First-principles data

* Ge on Si's site near the interface of SiO2 on Si0.75Ge0.25(001) strained to Si, 1.6 Å into the amorphous SiO2 from interface 2, at a site bonded to 4 O: r²SCAN (remark: one site in one model; shallow levels aren't counted) thermodynamically stable charge state for all Fermi levels in the Si$_{0.75}$Ge$_{0.25}$ gap 0.00 e
* In on Si's site near the interface of pseudomorphic Si0.75Ge0.25 on Si(001), 3.4 Å from interface 1 on the Si side: r²SCAN (remark: one site in one model; shallow levels aren't counted) thermodynamically stable charge state for all Fermi levels in the Si$_{0.75}$Ge$_{0.25}$ gap -1 e
* O vacancy near the HfO$_2$/SiO$_2$/Si$_{0.75}$Ge$_{0.25}$(001) interface (Si$_{0.75}$Ge$_{0.25}$ strained to Si), 1.3 Å into amorphous SiO$_2$ from interface 1, the upper Si$_{0.75}$Ge$_{0.25}$(001) face against SiO$_2$, site bonded to 2 Si: HSE (remark: one site in one model; shallow levels aren't counted) thermodynamically stable charge state for all Fermi levels in the Si$_{0.75}$Ge$_{0.25}$ gap 0.00 e